Computed values

Q: What does GGA-PBEsol give for rhombohedral Y2ScAlN4 (#160) (ordered R3m structure with 10% unlike-atom pairs)?
A: The heat of formation is -1.65 eV/atom.

Task: estimate the GGA-PBE result for a sheet of PbS (on the lattice of SnS).
Answer: ionisation energy 4.23 eV

Q: What does SCAN give for LuSi2TaO8 (I-4)?
A: The theoretical bandgap energy is 3.77 eV.

Q: What does r²SCAN give for monoclinic KLaZrTiO6 (#10)?
A: The lowest optical-branch frequency at the BZ center (negative for an imaginary mode) is -248.2 cm^-1.

Task: estimate the HSEsol+SOC result for GaAlN2 (P3m1).
Answer: theoretical minimum direct band gap 4.123 eV

Task: estimate the DFT-LDA result for Ge2SbGaTe5 (P3m1) (-0.8% biaxial strain in the (0001) plane).
Answer: average DOS within approximately ±0.2 eV of the Fermi level 0.313 states/eV per atom, E_strain 0.922 meV atom⁻¹ and mean in-plane normal stress in the tension-positive convention -0.631 GPa

Q: What does RPBE give for rhombohedral Au4Li (#166)?
A: The mean atomic volume is 17.9 Å³ per atom.

Task: estimate the PBE+U result for tetragonal Rb4K2Ni2O5 (#136).
Answer: net magnetic moment μ 0.00 μB/atom